Calculated properties

Crystal, Space group, Case, Functional, Remark, Result
SnIn₆Mg₃Te₆I₈, P3m1, -, r2SCAN+rVV10, -, bulk modulus K 20 GPa
AlMgY₂, Fm3̄m, -, r2SCAN, -, calculated density 3.80 g/cm³; ΔE vs. competing phases -16 meV atom⁻¹; cohesive energy 3.70 eV per atom; density of states at the Fermi energy 0.55 per eV per atom
VAgOF₄, P2₁/c, -, HSE06, -, calculated direct band gap 3.29 eV
BeMgSi₂O₃N₂, P6₃/mmc, -, r2SCAN, -, calculated density 3.16 g/cm³; ΔE vs. competing phases 122 meV atom⁻¹; cohesive energy 5.90 eV per atom
Sn3Si2O(PO4)6, R-3, (2-1-16) surface, r2SCAN, -, surface energy 1.19 J/m²
Mg2MnN2, P-3m1, -, HSE06, -, calculated energy band gap 1.71 eV
NiV₂O₆ (nickel(II) metavanadate), C2/m, -, r2SCAN+U, the magnetic order is undecided, net spin moment 0.00 Bohr magnetons per atom
Ga2GeSiTe2, R3m, -, r2SCAN+rVV10, -, calculated density 5.06 g/cm³; ΔE vs. competing phases 14 meV atom⁻¹; cohesive energy 3.59 eV per atom